Computed values

Task: estimate the r2SCAN meta-GGA result for a S interstitial (Sᵢ) in niobium [Im3̄m] (remark: not checked against measurements).
Answer: ΔEf relative to the most stable S site 0.00 eV

Task: estimate the r2SCAN+rVV10 result for a (111) superlattice composed of the perovskites SrTiO₃ and SrSnO₃ (periodic 3/1 stack of cation planes, vanishing stress tensor, sp. gr. C2/m) (remark: not checked against measurements).
Answer: VBM O fraction 0.98, titanium character of the conduction-band-edge states 0.90 and oxygen character of the conduction-band-edge states 0.06

Q: What does PBEsol ΔSCF on r2SCAN+rVV10 geometries give for a Ti atom (in Cl3Ti; bonded to 3 Cl, and to 3 O of the surface) of the adsorbed product of the step O-H* + TiCl4 → O-TiCl3* + HCl on hydroxylated α-Al2O3(0001), with 15.3 bridging OH per nm² (coverage 0.73 per nm²) (remark: its lab check passed, but had no case like this; its calibration, in a metal, may not carry over; the product may have lower forms; less sure, as electrons probably drifted into a level that the hole pulls down; less sure for a transition metal in a compound)?
A: The Ti 2p3/2 binding energy (referenced to the vacuum level of the adsorbate-free surface, calibrated to one measured line) is 461.54 eV.

Q: What does DFT (PBEsol) give for a free-standing (110) nanofilm (thickness 1.2 nm) of cobalt aluminide [Pm3̄m] (6 layers of atoms, upper face decorated with ordered hydrogen adatoms (8.9 nm⁻²), J ∥ [001], T = 300 K, decomposed by projected weight in spheres around the atoms)?
A: The ballistic conductance projected onto layer 6 from the top (Al + Co), normalized to the total is 33.6 %.

Task: estimate the ωB97X-D3(BJ) result for gaseous SiCl2(NH2)2⁺ (doublet, cation of: diaminodichlorosilane).
Answer: zero-point vibrational energy 1.537 eV

Q: What does ωB97M-V//r2SCAN+rVV10 give for the reaction Sr(OCH3)* + F* → Sr vacancy + SrF(OCH3)(g) at a top Sr atom (originally bonded to 7 F) on (111)-oriented SrF₂ surface (simulation cell with a 1.29 nm² cross-section parallel to the surface) (remark: not checked against measurements)?
A: The energy cost of releasing the etch product from the surface into the gas phase is 6.70 eV.

Q: What does r2SCAN meta-GGA give for Pb substituting for In (Pb_In) in bixbyite indium(III) oxide [Ia3̄] (charge +1, on the In site with 6 O at 2.13 to 2.23 Å, atom: In with 6 O at 2.11 to 2.26 Å, 3.4 Å from the defect)?
A: The ground-state partial charge on indium from Bader analysis is 1.93 e and the Bader charge difference Δq of In (defective minus pristine crystal) is 0.00 e.

Q: What does binary-encounter-Bethe (BEB) theory on Hartree-Fock orbitals with an ωB97M-V threshold give for gaseous hfac (name: the neutral radical of the hexafluoroacetylacetonato ligand)?
A: The maximum total electron-impact ionization cross section is 14.6 Å².

Q: What does scalar-relativistic CCSD(T) give for a neutral Ni atom interacting with a neutral Re atom in vacuum (lowest-energy state found, classical scattering from the repulsive branch, as a function of c.m. collision energy) (remark: not checked against measurements; less sure, as one determinant describes the pair poorly)?
A: The σm at 100 eV is 4.07 Å².

Task: estimate the DFT (PBEsol) result for perovskite-type CaTiO₃ in which tin replaces 2 of the titanium atoms in 8 formula units (1 SQS cell, unstressed, sp. gr. P21, apc ≤ bpc ≤ cpc, monodomain, 0 K, const. strain) (remark: the same calculation in r2SCAN+rVV10 missed its lab check; a very soft mode makes the permittivity uncertain along one axis; functionals disagree over twofold along one direction; r2SCAN+rVV10 overestimates undoped CaTiO3's permittivity).
Answer: ⟨εs⟩ 476, zero-frequency relative permittivity along a 104, static permittivity in the b direction 1210 and c-axis static κ 110

Task: estimate the rev-vdW-DF2 result for H₂O on the (0001) surface of cobalt (remark: this method missed its lab check).
Answer: energy of adsorption (negative = exothermic) -0.44 eV

Task: estimate the optB88-vdW//rev-vdW-DF2 result for the elementary step acac* + H₂O* -> Hacac* + OH* on the Mo(111) surface (Hacac: acetylacetone (enol), acac: acetylacetonate) (remark: the same calculation in rev-vdW-DF2 missed its lab check).
Answer: activation barrier with respect to the separately adsorbed reactants 0.10 eV

Q: What does DFT (PBEsol) give for the [011]-oriented step edge on the aluminum-terminated (100) face of nickel monoaluminide [Pm3̄m] (for the Al atom having 10 neighbors in a 2.98 Å radius, one-layer steps separated by 4.0 Å terraces on vicinal (2 1̄ 1), unreconstructed and stoichiometric, minimum-energy edge termination in PBEsol with chemical potentials halfway between their limits, edge atom with fewest neighbors is Al with 6)?
A: The z − z_bulk (z along the outward normal of the vicinal surface) is 0.06 Å and the mean bond-length relaxation (d − d_bulk)/d_bulk is 1.7 %.

Task: estimate the PBE0-D3(BJ)/SMD//B3LYP-D4 result for the aqueous scission of the silicon–oxygen bond in Si(OSiH₃)(OH)F-OSiH₃ (a molecular model for SiO₂) by HF in the presence of H₃O⁺ (1 M pre-complexed etchant, +3 explicit H2O, associative route) (remark: this method missed its lab check).
Answer: ΔG of the reactant complex vs. separated reactants (25 °C) 26.7 kJ mol⁻¹, first transition-state free energy with respect to infinitely separated reactants (silicon–fluorine bond formation and hydrogen transfer, 25 °C) 59.9 kJ mol⁻¹, Gibbs free energy of the first intermediate (adduct) relative to the separated reactants at 25 °C 44.4 kJ mol⁻¹, free energy of the hydrogen-transfer transition state TS2 with respect to the isolated reactants at 25 °C 44.6 kJ mol⁻¹, free energy of intermediate 2 (an adduct) with respect to the isolated reactants at 25 °C 36.0 kJ mol⁻¹ and relative Gibbs energy of TS3 (Si-O scission, 25 °C, separated reactants = 0) 47.9 kJ mol⁻¹

Q: What does r2SCAN+rVV10 give for the reaction [C2H3O2]* + HfCl4 → Cl* + [C2H3O2]HfCl3 at a full inhibitor layer of acetic acid (bound by AcOH + NH2* → C2H3O2* + NH3; 4.3 per nm²) on amorphous Si₃N₄ with surface densities of 4.3 NH₂ and 4.3 NH per nm² (cell footprint 1.16 nm²) (remark: one patch of a glass that a learned potential made; the slab has a lower form)?
A: The q_Bader of the reacting Si atom at the transition state is 3.09 e, the q_Bader of the reacting O atom at the transition state is -1.27 e, the q_Bader of the reacting Hf atom at the transition state is 2.55 e and the q_Bader of the reacting Cl atom at the transition state is -0.72 e.

Task: estimate the PBEsol on rescaled r2SCAN geometries result for a freestanding NW (wire axis ∥ [0001], D = 0.61 nm) of tungsten carbide [P6̄m2] (8 atoms per unit cell, composition W₄C₄) (remark: this method missed its lab check on elements' work functions; partly reconstructed from the ideal cut).
Answer: workfunction ϕ 4.97 eV